DFT results

Crystal  Symmetry  System  Theory  Result
HfTiN$_2$O  Cm, #8  under +1.12% shear between [100] and [010]  MACE-MPA-0 (machine-learned potential)  E(ε) − E(0) 0.527 meV/atom; shearing stress 1.360 GPa
In$_3$GaSe$_4$  Cm, #8  +3.6% uniaxial deformation along [010], cell otherwise fixed  PBE+D3(BJ)  E(ε) − E(0) 7.333 meV/atom; uniaxial stress (tension positive) 2.235 GPa
TiO$_2$-II  -  +1.6% uniaxial deformation along [001], cell otherwise fixed  DFT (PBE)  E(ε) − E(0) 2.654 meV/atom; uniaxial stress (tension positive) 5.518 GPa
BaCaZr$_2$O$_6$  Imm2, #44  -1.5% strain applied along the [100] axis  DFT (PBE)  E(ε) − E(0) 2.237 meV/atom; uniaxial stress (tension positive) -3.181 GPa